DFT results

When Sn$_3$Br$_4$I$_2$ (P$\bar{3}$m1) (ε$_{biax}$ = +1% in the (0001) plane) is calculated with r²SCAN, the mean electron mass is 0.56 m_e.
When C$_4$H$_{11}$NO$_2$Te (Pmn2$_1$) is calculated with HSE06+D3, the mean electron mass is 0.97 m_e.
We ran SCAN+rVV10 on C3H12AlN (R3m) (on the lattice of C3H12GaN) and found that its mean electron mass is 1.63 m_e.
We ran HISS on Th3P4-type Hf$_3$N$_4$ (uniaxial ε_[111] = +2.4%, ε$_⊥$ = 0) and found that its mean electron mass is 0.39 m_e.
When C$_{32}$H$_{22}$O$_2$ (P2$_1$/c) is calculated with r²SCAN+D3(BJ), the mean electron mass is 1.52 m_e.
We ran HSE on BeGa$_2$Te$_4$ (I$\bar{4}$) (ε$_{biax}$ = +1% in the (001) plane) and found that its mean electron mass is 0.47 m_e.
When C$_4$H$_3$BrN$_2$ (P2$_1$/c) is calculated with rVV10, the mean electron mass is 4.16 m_e.
When CaTiPb$_2$O$_6$ (F$\bar{4}$3m) (with the lattice vectors of SrTiPb$_2$O$_6$) is calculated with r²SCAN, the mean electron mass is 0.36 m_e.
When C18H14O2Se2 (P-1) is calculated with rVV10 (remark: doubtful), the mean electron mass is 1.09 m_e.
In experiments on Kr (solid, Fm-3m) at ambient pressure, the electron mass is 0.5 m_e (from Wannier series of methyl iodide impurity, impurity absorption spectra). When Kr (Fm$\bar{3}$m) (at 2 GPa) is calculated with HSE06+D3, the mean electron mass is 0.41 m_e.
We ran rVV10 on C$_2$H$_9$N$_4$S$_4$P (Cc) and found that its mean electron mass is 2.76 m_e.
When Cu$_2$Ga$_2$STe$_3$ (Pc) (P1 chemical order, 42% hetero-pairs) is calculated with r²SCAN, the mean electron mass is 0.12 m_e.
We ran TASK on Mn$_3$MoO$_6$ (R$\bar{3}$) and found that its mean electron mass is 0.97 m_e.
We ran TASK on Ga$_3$Al$_2$N$_3$As$_2$ (Cm) (remark: doubtful: the gap is so narrow that the bands may be inverted) and found that its mean electron mass is 0.17 m_e.
When BeMnS$_2$ (I$\bar{4}$2d) (at 1.5 GPa) is calculated with GGA-PBEsol, the mean electron mass is 2.48 m_e.
When CsSn2Br5 (I4/mcm) (+1.5% uniaxial strain along [110]) is calculated with r²SCAN (remark: doubtful), the mean electron mass is 0.42 m_e.